At the r²SCAN ΔSCF level, the metal atom (of those within 4 Å) whose 1s level changes most at an O vacancy (charge +2) in amorphous indium gallium zinc oxide with an atomic ratio of In:Ga:Zn = 2:1:1 (remark: not checked against measurements; a learned potential made the glass; some sites include a lasting rearrangement of the glass) shows a 1σ width of the In 3d core-level shift (CLS) distribution for the 17 sites where that species is In of 0.37 eV.
According to HSE06 ΔSCF on r²SCAN geometries, a metal with a share of the trapped electrons at an O vacancy holding one H (charge -1; with two electrons trapped on metals) in amorphous In-Zn mixed oxide with a molar In-to-Zn ratio of 1:5 (remark: not checked against measurements; a learned potential made the glass; most sites may ionize in a larger cell; some sites include a lasting rearrangement of the glass; most sites are probably less stable than at charge +1) has a 1σ width of the In 3d core-level shift (CLS) distribution for the 10 sites where that species is In of 0.16 eV and a 1σ width of the Zn 2p core-level shift (CLS) distribution for the 22 sites where that species is Zn of 0.38 eV.